| Compound | System | Theory | Remark | Result |
|---|---|---|---|---|
| CH2-bridged OSG (SiCOH) with CH2 at 25% of the bridging sites (modeled as Si32C16O48H32) | one Xe atom, at one cell's bottleneck, in a ring of 8 Si, 1 C and 7 O atoms, centred 1.81 Å from the nearest atom of the undisturbed glass, closest contact Xe to H 2.71 Å | r2SCAN on r2SCAN+rVV10 geometries | not checked against measurements; the glass is a bond-switching model | percolation barrier for permeation through the glass, measured from the free gas 1.52 eV; diffusion energy barrier ΔE_diff (top of the easiest pathway through the glass, with the lowest-energy site as zero) 1.58 eV |
| amorphous sp²-bonded BN | one Xe atom, at one cell's bottleneck, in a ring of 9 B and 9 N atoms, centred 1.52 Å from the nearest atom of the undisturbed glass, closest contact Xe to B 2.63 Å | PBE0-D3(BJ) on r2SCAN+rVV10 geometries | not checked against measurements; the glass is a bond-switching model; bonds of the glass change | percolation barrier for permeation through the glass, measured from the free gas 4.28 eV; diffusion energy barrier ΔE_diff (top of the easiest pathway through the glass, with the lowest-energy site as zero) 4.43 eV |
| hydrogenated amorphous silicon, with 10% H (modelled as H12Si108) | one HF molecule, at one cell's bottleneck, in a ring of 7 Si atoms, centred 1.93 Å from the nearest atom of the undisturbed glass, closest contact H to Si 1.87 Å | PBE0-D3(BJ) on r2SCAN+rVV10 geometries | not checked against measurements; a learned potential made the glass; for the intact gas, which may also react with the glass | percolation barrier for permeation through the glass, measured from the free gas 2.64 eV; diffusion energy barrier ΔE_diff (top of the easiest pathway through the glass, with the lowest-energy site as zero) 2.98 eV |
| porous organosilicate glass (SiCOH) with a CH3:Si ratio of 2:3 (Si27C18O45H54 model) | one NH3 molecule, at one cell's bottleneck, centred 2.69 Å from the nearest atom of the undisturbed glass, closest contact H to O 2.36 Å | r2SCAN on r2SCAN+rVV10 geometries | not checked against measurements; the glass is a bond-switching model; the top is approximate, as no saddle converged | percolation barrier for permeation through the glass, measured from the free gas -0.14 eV; diffusion energy barrier ΔE_diff (top of the easiest pathway through the glass, with the lowest-energy site as zero) 0.11 eV |
| a-SiC:H (42 at.% H, Si40C44H60) | one triplet O2 molecule, at one cell's bottleneck, in a ring of 9 Si and 9 C atoms, centred 1.55 Å from the nearest atom of the undisturbed glass, closest contact O to H 1.79 Å | r2SCAN on r2SCAN+rVV10 geometries | not checked against measurements; the glass is a bond-switching model; the search can miss sites where the gas takes an electron or reacts | percolation barrier for permeation through the glass, measured from the free gas 1.78 eV; diffusion energy barrier ΔE_diff (top of the easiest pathway through the glass, with the lowest-energy site as zero) 1.89 eV |
| SiO2 (amorphous) | one CO2 molecule | PBE0-D3(BJ) on r2SCAN+rVV10 geometries | not checked against measurements; a learned potential made the glass | median E_a for permeation (highest transition state on the easiest route through the glass vs. the free gas, n = 5 cells) 0.74 eV; median E_a for diffusion (highest transition state on the easiest route through the glass vs. the most stable site, n = 5 cells) 1.13 eV |
| organosilicate glass (SiCOH) with CH3/Si = 1/3 (Si30C10O55H30 model) | one N2 molecule | PBE0-D3(BJ) on r2SCAN+rVV10 geometries | not checked against measurements; the glass is a bond-switching model; in some cells what the saddle joins is unconfirmed, or the top is approximate, as no saddle converged, or the barrier is only a lower bound for its path | median E_a for permeation (highest transition state on the easiest route through the glass vs. the free gas, n = 5 cells) 0.48 eV |
| Si4O5N2 (amorphous) | one Cl2 molecule | r2SCAN+rVV10 | not checked against measurements; a learned potential made the glass; for the intact gas, which may also react with the glass | median E_a for permeation (highest transition state on the easiest route through the glass vs. the free gas, n = 5 cells) 2.64 eV; permeation activation energy E_P including zero-point energy (highest point of the easiest path across the glass, gas-phase reference, 5-cell median) 2.70 eV; median E_a for diffusion (highest transition state on the easiest route through the glass vs. the most stable site, n = 5 cells) 3.15 eV; diffusion activation barrier E_D with zero-point vibrational energy (deepest well to the highest point on the easiest path through the amorphous matrix, median for 5 cells) 3.18 eV |
| Al2SiO5 (amorphous) | one N2 molecule, at one cell's bottleneck, in a ring of 3 Al, 3 Si and 6 O atoms, centred 1.95 Å from the nearest atom of the undisturbed glass, closest contact N to O 2.25 Å | r2SCAN on r2SCAN+rVV10 geometries | not checked against measurements; a learned potential made the glass; bonds of the glass change; the top is approximate, as no saddle converged | percolation barrier for permeation through the glass, measured from the free gas 3.21 eV |
| a-SiO2 (1 OH per 6 Si, Si36O75H6 supercell) | one HCl molecule, at one cell's bottleneck, in a ring of 10 Si and 10 O atoms, centred 0.68 Å from the nearest atom of the undisturbed glass, closest contact H to O 1.56 Å | r2SCAN on r2SCAN+rVV10 geometries | not checked against measurements; the glass is a bond-switching model; the top is approximate, as no saddle converged | percolation barrier for permeation through the glass, measured from the free gas 1.94 eV; diffusion energy barrier ΔE_diff (top of the easiest pathway through the glass, with the lowest-energy site as zero) 2.13 eV |
| non-crystalline SiCN hydrogenated to 21 at.% H (cell formula Si46N32C26H28) | one H2 molecule, at one cell's bottleneck, in a ring of 9 Si, 4 C and 5 N atoms, centred 1.55 Å from the nearest atom of the undisturbed glass, closest contact H to H 1.71 Å | PBE0-D3(BJ) on r2SCAN+rVV10 geometries | not checked against measurements; the glass is a bond-switching model; for the intact gas, which may also react with the glass | percolation barrier for permeation through the glass, measured from the free gas 0.71 eV; diffusion energy barrier ΔE_diff (top of the easiest pathway through the glass, with the lowest-energy site as zero) 0.88 eV |
| borophosphosilicate glass (Si28B6P4O75, B:P:Si = 3:2:14) | one CO molecule, at one cell's bottleneck, in a ring of 7 Si, 2 B and 9 O atoms, centred 2.34 Å from the nearest atom of the undisturbed glass, closest contact C to O 2.61 Å | rev-vdW-DF2 on r2SCAN+rVV10 geometries | not checked against measurements; the glass is a bond-switching model | percolation barrier for permeation through the glass, measured from the free gas 0.51 eV; diffusion energy barrier ΔE_diff (top of the easiest pathway through the glass, with the lowest-energy site as zero) 0.76 eV |
| amorphous Si-O-C network in which 9% of the atoms are C and none are H (model stoichiometry Si42C10O64) | one Xe atom, at one cell's bottleneck, in a ring of 6 Si, 1 C and 5 O atoms, centred 1.78 Å from the nearest atom of the undisturbed glass, closest contact Xe to O 2.57 Å | PBE0-D3(BJ) on r2SCAN+rVV10 geometries | not checked against measurements; the glass is a bond-switching model | percolation barrier for permeation through the glass, measured from the free gas 5.59 eV; diffusion energy barrier ΔE_diff (top of the easiest pathway through the glass, with the lowest-energy site as zero) 6.06 eV |
| amorphous hydrogenated carbon (a-C:H) containing 36 at.% hydrogen (C96H54 model) | one NO molecule | r2SCAN on r2SCAN+rVV10 geometries | not checked against measurements; the glass is a bond-switching model; the search can miss sites where the gas takes an electron or reacts; in some cells a lower path may be missing, or the barrier is only a lower bound for its path, or the gas reacts beyond the saddle | median E_a for permeation (highest transition state on the easiest route through the glass vs. the free gas, n = 5 cells) 1.50 eV; median E_a for diffusion (highest transition state on the easiest route through the glass vs. the most stable site, n = 5 cells) 1.34 eV |
| Si44N62H26 supercell representing amorphous SiN:H with 20 at% H | one He atom, at one cell's bottleneck, in a ring of 8 Si and 8 N atoms, centred 1.79 Å from the nearest atom of the undisturbed glass, closest contact He to H 1.99 Å | rev-vdW-DF2 on r2SCAN+rVV10 geometries | not checked against measurements; the glass is a bond-switching model | percolation barrier for permeation through the glass, measured from the free gas 0.72 eV; diffusion energy barrier ΔE_diff (top of the easiest pathway through the glass, with the lowest-energy site as zero) 0.64 eV |
| non-crystalline SiCN hydrogenated to 39 at.% H (cell formula Si36N22C28H54) | one NH3 molecule, at one cell's bottleneck, centred 1.84 Å from the nearest atom of the undisturbed glass, closest contact H to H 1.97 Å | r2SCAN+rVV10 | not checked against measurements; the glass is a bond-switching model | percolation barrier for permeation through the glass, measured from the free gas -0.02 eV; diffusion energy barrier ΔE_diff (top of the easiest pathway through the glass, with the lowest-energy site as zero) 0.43 eV; ZPE correction to the activation energy of permeation 0.06 eV |